First-principles data

Within DFT-r2SCAN, changoite (Na₂Zn(SO₄)₂·4H₂O) is found to have a highest lattice vibrational frequency of 3540 cm⁻¹, a highest zone-center longitudinal optical phonon frequency of 3540 cm⁻¹, a phonon band center of 847 cm⁻¹, a TD derived from the average phonon frequency of 1624 K, a largest frequency gap in the phonon band structure of 1614 cm⁻¹ and a zero-point vibrational energy of 157.5 meV atom⁻¹. AuSbO3 (space group C2/m) was studied in DFT-r2SCAN (remark: may be too low, without LO-TO splitting), where its highest lattice vibrational frequency equals 721 cm⁻¹.